At the GGA-PBEsol level, a neutral tin self-interstitial in LaSnSe (No. 139) (30-atom cell, from the pure elements) (remark: doubtful) shows a defect formation energy of 0.20 eV.
According to DFT-LDA, a neutral oxygen vacancy defect in Ba5Au2O8 (No. 139) (30-atom cell, from the pure elements) (remark: doubtful: it includes the strain energy of another functional's geometry) has a defect formation energy of 2.90 eV.